Calculated properties

TiWNi2Si2 (space group P21/m), (010) surface, 3.6 Å film
functional: GGA-PBEsol
work function: 4.63 eV

BaAgSbSe3 (space group No. 11), (010) face, 12.7 Å film
functional: HSE06 hybrid DFT
remark: doubtful: it includes the strain energy of another functional's geometry
surface energy: 0.37 J/m2

MnGaAl (space group No. 131), point defect H(i)⁰, 24-atom cell
functional: r2SCAN meta-GGA
density of states within about 0.4 eV of the Fermi level: 0.402 states/eV per atom
spin polarisation near the Fermi level: -13.38 %
net spin moment of the cell: 15.66 μB
largest spin moment on one atom: 2.612 μB

GaAl2BN4 (space group No. 82), (100) face, 8.5 Å film
functional: GGA-PBEsol
remark: doubtful: a missing or small moment may come from starting with too little spin, or none
work function: 5.79 eV